Simulation summary

ordered Ga₀.₅Al₁.₅O₃ in R3, no. 146 | GGA-PBE | E_form -2.7 eV/atom